DFT results

hexagonal tungsten monocarbide (WC) in P-6m2, no. 187, Si dissolved, chemical-potential range limited by precipitation of the pure elements or by vacancies forming spontaneously, without other compounds as competing phases / PBEsol on r2SCAN geometries (remark: the same calculation in r2SCAN missed its lab check) / equilibrium activation energy of diffusion by W vacancies, from its most stable site (W-rich) 10.77 eV / equilibrium activation energy of diffusion by C vacancies, from its most stable site (W-rich) 5.27 eV / equilibrium activation energy of diffusion by W vacancies, from its most stable site (C-rich) 9.29 eV / equilibrium activation energy of diffusion by C vacancies, from its most stable site (C-rich) 5.76 eV